Calculated properties

IKNiO6 (P312, No. 149) by r2SCAN (remark: without LO-TO splitting) -> ω_max(Γ) 709 cm-1
Ag2SeTe (Cm, No. 8), hole transport by HSE06 + SOC -> largest ratio of power factor to scattering time at 300 K 0.43 ×10¹⁰ W/(m K² s), largest ratio of power factor to scattering time at 600 K 1.5 ×10¹⁰ W/(m K² s), largest ratio of power factor to scattering time at 900 K 2.8 ×10¹⁰ W/(m K² s)
AlH3 (R-3c), at 300 K by r2SCAN -> Λ_median of heat-carrying phonons 96 nm, median phonon group velocity (heat-carrying modes) 5.3 km s⁻¹, thermal-conductivity-weighted median phonon lifetime 20 ps
BiCs2F6Tl (Fm-3m, No. 225) by r2SCAN -> energy above the hull (EAH) 26 meV per atom, E_coh 3.70 eV/atom, density 5.61 g/cm³, formation energy with SOC -2.528 eV/atom